Simulation summary

With r²SCAN, we obtain for LaAsO3 [P21/c] (at 300 K) a cubic forces at classical thermal displacements percent of harmonic of 15, a four phonon percent of heat carrying phonons scattering of 7 and a tunnelling percent of conductivity of 7.

With r²SCAN, we obtain for 18H-SiC [P3m1] (remark: signs depend on the cell's orientation) a piezoelectric stress coefficient (e15) of 0.02 C/m², a piezoelectric stress coefficient (e22) of 0.00 C/m², a piezoelectric stress coefficient (e31) of -0.03 C/m² and a piezoelectric stress coefficient (e33) of 0.09 C/m².

With r2SCAN with spin–orbit coupling, we obtain for electron carriers in cubic Sr2FeH6 [Fm-3m, #225] a highest power factor over relaxation time (300 K) of 15 ×10¹⁰ W/(m K² s), a highest power factor over relaxation time (600 K) of 41 ×10¹⁰ W/(m K² s) and a highest power factor over relaxation time (900 K) of 62 ×10¹⁰ W/(m K² s).

Calculations on TmAgSe2 [P212121] with r²SCAN yield an elastic constant (C11) of 84.3 GPa, an elastic constant (C12) of 40.0 GPa, an elastic constant (C13) of 46.0 GPa, an elastic constant (C22) of 86.2 GPa, an elastic constant (C23) of 50.7 GPa and an elastic constant (C33) of 103 GPa.

With r2SCAN with spin–orbit coupling, we obtain for holes in the valence band of α-NaFeO2-type SrHfN2 (remark: The undoped crystal's own electrons and holes change the coefficient by 10 μV/K or more up to 10¹⁸ per cm³ at 600 K and up to 10¹⁹ at 900 K, and the second set's often at heavier doping and lower temperature too. Those values, of which some even have their sign reversed, hang on the gap, and on giving electrons and holes the same relaxation time. r2SCAN usually makes a gap too narrow. HSE06 gives these bands a gap of 1.13 eV) a highest power factor over relaxation time (300 K) of 6.5 ×10¹⁰ W/(m K² s), a highest power factor over relaxation time (600 K) of 30 ×10¹⁰ W/(m K² s) and a highest power factor over relaxation time (900 K) of 64 ×10¹⁰ W/(m K² s).

With r²SCAN, we obtain for hexagonal Y2O2(CN2) [P6_3/mmc, #194] (remark: without LO-TO splitting) a highest zone-center phonon frequency of 2229 cm⁻¹.

With r²SCAN, we obtain for Sr4RhNbO8 [Cmmm] (at 300 K) a frequency below which heat is carried (50%) of 69 cm-1 and a frequency below which heat is carried (90%) of 408 cm-1.

With r²SCAN, we obtain for rhombohedral NaDyS2 [R-3m, #166] (at a temperature of 600 K) a frequency below which heat is carried (50%) of 66 cm-1 and a frequency below which heat is carried (90%) of 122 cm-1.

Calculations on orthorhombic Bi3TaO7 [C222_1, #20] with r²SCAN yield a powder d of 0.84 pm/V, a largest d with pump and harmonic polarised alike of 1.15 pm/V and a Miller ratio of 0.007 pm/V.

With r2SCAN with spin–orbit coupling, we obtain for electrons in BaY2F8 [C2/m] a highest power factor over relaxation time (300 K) of 7.9 ×10¹⁰ W/(m K² s), a highest power factor over relaxation time (600 K) of 18 ×10¹⁰ W/(m K² s) and a highest power factor over relaxation time (900 K) of 26 ×10¹⁰ W/(m K² s).

Calculations on defect chalcopyrite HgGa2S4 [I-4, #82] with HSE06 yield an electronic permittivity of 5.71, a refractive index of 2.39, a birefringence of 0.056, a reflectance below the gap of 0.168 and an electronic polarisability of 23.4 Å³ per formula unit. As measured, it has a refractive index of 2.5979 (at 549.5 nm, along c, 298 K) and a size of the birefringence of 0.06 (defect chalcopyrite, approximate).

Calculations on electrons in In4AsP3 [P-43m] with r2SCAN with spin–orbit coupling yield a Seebeck coefficient at 300 K (doping 1e+18 per cm³) of -157 μV/K and a Seebeck coefficient at 300 K (doping 1e+19 per cm³) of -49 μV/K.

With r2SCAN+rVV10 and r2SCAN, we obtain for hexagonal Rb2S2 [P-62m, #189] a largest longitudinal e of 0.04 C/m², a largest longitudinal d of 3.2 pC/N, a largest shear d of 6.5 pC/N, a size of hydrostatic d of 0.0 pC/N, a largest longitudinal g of 77.1 mV m/N and a largest thickness coupling k2 of 0.1 %.

Calculations on LaMnOTe2 [C2/m] (at 300 K) with r²SCAN yield a frequency below which heat is carried (50%) of 51 cm-1 and a frequency below which heat is carried (90%) of 90 cm-1.

With r2SCAN and r2SCAN+rVV10, we obtain for C12H6N4O2Zn [Pc] a largest Pockels coefficient of 1.28 pm/V, a largest n3r of 10.3 pm/V and a largest n3r over the permittivity along the field of 2.55 pm/V.

With r2SCAN+rVV10, we obtain for CoTaTe2 [P3m1] a mean phonon frequency (Co) of 242 cm-1, a mean phonon frequency (Ta) of 139 cm-1 and a mean phonon frequency (Te) of 128 cm-1.